Computed values

Within transition-state theory on r²SCAN+rVV10, the reaction O-H* + Mo(NMe2)4 → O-Mo(NMe2)3* + HNMe2 (Mo(NMe2)4 = tetrakis(dimethylamido)molybdenum) on β-Si3N4(0001) with mixed OH/NH termination (6.0 and 6.0 groups per nm², respectively) (1.50 nm² periodic slab, gas held at 10 Pa) (remark: this method missed its lab check on sticking probabilities; from a constrained structure, not a true saddle; the slab has a lower form; with estimated vibrations) is found to have an Arrhenius activation energy of the surface reaction starting from the adsorbed state at 250 °C of 0.50 eV, a log10 of the frequency factor for reaction of the adsorbed molecule in s⁻¹ at 250 °C of 9.9, a log10 k_fwd (k_fwd in s⁻¹, adsorbed reactant) at 250 °C of 5.0 and a log10 of the reaction probability per surface collision at 250 °C of -4.8.
Within transition-state theory on rev-vdW-DF2//r²SCAN+rVV10, the reaction O-H* + TaCl5 → O-TaCl4* + HCl on methyl-terminated amorphous SiO2 with residual OH (2.8 Si-CH3 and 1.4 OH per nm²), a model of SiOCH (1.45 nm² periodic slab, gas held at 10 Pa) (remark: this method missed its lab check on sticking probabilities; one patch of a glass that a learned potential made; the slab may have a lower form) is found to have an Arrhenius activation energy of the surface reaction starting from the adsorbed state at 250 °C of 0.43 eV, a log10 k_fwd (k_fwd in s⁻¹, adsorbed reactant) at 250 °C of 8.6, a log10 of the reverse rate constant in s⁻¹ at 250 °C of 9.9 and a log10 of the reaction probability per surface collision at 250 °C of -2.3.